Simulation summary

DFT-HSE06 run on lanthanum-silicon-oxygen glass (18.2 at.% La, 18.2 at.% Si and 63.6 at.% O), Cu_i (remark: this method failed its lab check; a learned potential made the glass; the carrier often lies away from the defect) finished: σ[ε(+3/+2)] over sites, level referenced to the VBM = 0.47 eV, σ[ε(+3/+1)] over sites, level referenced to the VBM = 0.11 eV
DFT-HSE06 run on Si3N4 glass, Os_Si (remark: this method failed its lab check in oxides; a learned potential made the glass) finished: σ[ε(+1/0)] over sites, level referenced to the VBM = 0.35 eV, σ[ε(0/-1)] over sites, level referenced to the VBM = 0.62 eV, σ[ε(-1/-2)] over sites, level referenced to the VBM = 0.50 eV, σ[ε(0/-2)] over sites, level referenced to the VBM = 0.50 eV